Simulation summary

Calculations on strontium-doped monoclinic HfO2, S.G. P21/c, 3.12% cation-site doping, O-site vacancies 1.56% compensating and 1.56% uncompensated (stress-free, one quasi-random Hf31SrO62 cell) with r²SCAN+rVV10 yield an effective coordination number around Sr of 5.1, a mean bond length of strontium atoms of 2.445 angstrom, an effective coordination number around Hf of 6.5, a mean bond length of hafnium atoms of 2.123 angstrom, an effective coordination number around O of 3.4 and a mean bond length of oxygen atoms of 2.125 angstrom.